DFT results

According to r2SCAN+rVV10, one Sn atom on free-standing monolayer 1H-WS2 with two neighbouring S vacancies in the upper face (where it lands from below) has a Bader charge of Sn of 0.71 e, a Hirshfeld moment of Sn of 0.63 μB, a net spin moment of 0 μB and a shortest Sn-S distance of 2.63 Å.